First-principles data

| formula | space group | method | result |
|---|---|---|---|
| Y6Pt13Al4 | Im-3m | r2SCAN | average volume of yttrium atoms by Bader partitioning 14.4 Å³; average volume of platinum atoms by Bader partitioning 24.1 Å³; average volume of aluminum atoms by Bader partitioning 6.7 Å³ |
| Hf1 Pt9 Sn2 | #123 | r2SCAN | average volume of hafnium atoms by Bader partitioning 11.2 Å³; average volume of platinum atoms by Bader partitioning 17.4 Å³; average volume of tin atoms by Bader partitioning 13.7 Å³ |
| Al1 Ba2 Cu1 | #160 | r2SCAN+rVV10 | average volume of barium atoms by Bader partitioning 49.0 Å³; average volume of copper atoms by Bader partitioning 28.4 Å³; average volume of aluminum atoms by Bader partitioning 27.4 Å³ |
| Ir1 Mn1 Pt6 | #12 | r2SCAN | average volume of manganese atoms by Bader partitioning 9.6 Å³; average volume of iridium atoms by Bader partitioning 15.0 Å³; average volume of platinum atoms by Bader partitioning 15.9 Å³ |
| Rb3 Sc2 Se6 Tb1 | #12 | r2SCAN+rVV10 | average volume of rubidium atoms by Bader partitioning 27.4 Å³; average volume of terbium atoms by Bader partitioning 16.9 Å³; average volume of scandium atoms by Bader partitioning 11.1 Å³; average volume of selenium atoms by Bader partitioning 36.1 Å³ |
| F6 Rh1 Ru1 | #148 | r2SCAN | average volume of rhodium atoms by Bader partitioning 12.1 Å³; average volume of ruthenium atoms by Bader partitioning 11.7 Å³; average volume of fluorine atoms by Bader partitioning 12.0 Å³ |
| Au1 K2 S4 V1 | #70 | r2SCAN+rVV10 | average volume of potassium atoms by Bader partitioning 22.4 Å³; average volume of gold atoms by Bader partitioning 24.5 Å³; average volume of vanadium atoms by Bader partitioning 9.4 Å³; average volume of sulfur atoms by Bader partitioning 31.0 Å³ |
| Al1 Ru1 Sc1 | #62 | r2SCAN | average volume of scandium atoms by Bader partitioning 11.0 Å³; average volume of ruthenium atoms by Bader partitioning 30.7 Å³; average volume of aluminum atoms by Bader partitioning 8.8 Å³ |